Calculated properties

Within PBEsol, monoclinic YSc<sub>2</sub>InN<sub>4</sub> [Cm, No. 8] (under uniaxial strain of +1% in the [100] direction) is found to have a volume of 12 Å³/atom.